transition state for gas-phase addition of H2 to OsO4 to form OsO2(OH)2, along the singlet reaction coordinate
functional: ωB97X-D3(BJ)
absolute frequency of the imaginary mode: 1189 1/cm
net Hirshfeld charge on the first reactant moiety: -0.08 e

the transition state of the gas-phase protolysis Ni(tmeda)Cl2 + HCOOH → Ni(tmeda)(HCOO)Cl + HCl, triplet path; tmeda: tetramethylethylenediamine
functional: ωB97X-D3(BJ)
absolute frequency of the imaginary mode: 88 1/cm
net Hirshfeld charge on the first reactant moiety: 0.23 e
excess of spin-up over spin-down electrons on the first reactant's atoms: 1.95

transition structure for formation of SiCl3I and AlClI2 via gas-phase ligand exchange of SiCl4 with AlI3, along the singlet reaction coordinate
functional: ωB97X-D3(BJ)
absolute frequency of the imaginary mode: 77 1/cm
net Hirshfeld charge on the first reactant moiety: 0.00 e

transition state for gas-phase addition of H2 to VOCl3 to form VH(OH)Cl3, along the singlet reaction coordinate
functional: ωB97X-D3(BJ)
absolute frequency of the imaginary mode: 1635 1/cm
V–H bond length (additional bond between the reactants): 1.75 angstrom
V-H Mayer bond order (extra bond between the reactants): 0.25
net Hirshfeld charge on the first reactant moiety: -0.14 e